a 3-atom Ti cluster on β-Si3N4(10-10) with 4.5 NH2 and 4.5 NH per nm² (lowest heaped or upright form) was studied in r²SCAN+rVV10 (remark: may include a change of the surface itself), where its shortest Ti-Ti distance within the cluster equals 2.25 Å, its shortest distance to a surface H atom equals 2.11 Å, its net Bader charge on the cluster equals 0.50 e, its net Hirshfeld spin moment on the cluster equals 5.4 μB and its adhesion energy against the free cluster frozen in this shape (positive if bound) equals 3.52 eV.